Calculated properties

Q: What does r2SCAN meta-GGA give for Na on Sr's site in tetragonal SrTiO3 (I4/mcm) (charge -1) (remark: such values missed their lab check, which had only other elements)?
A: The initial-state Ti 2p binding-energy shift from the perfect crystal (mean over 3 atoms 3.3 Å from the defect's centre) is 0.01 eV, the initial-state Sr 3d binding-energy shift from the perfect crystal (mean over 2 atoms 3.9 Å from the defect's centre) is 0.05 eV and the initial-state Sr 3d binding-energy shift from the perfect crystal (one atom 4.0 Å from the defect's centre) is 0.05 eV.